First-principles data

[DFT (PBEsol)] hafnium nickel silicide HfNiSi3 (Cmmm): Debye temperature (elastic) = 487.6 K